Computed values

orthorhombic CdLi₄N₂ (Immm)
functional: DFT (r2SCAN)
volume: 14.2 Å³/atom

tetragonal Pt₃NdB (P4mm)
functional: DFT (PBE)
energy of formation: -0.87 eV/atom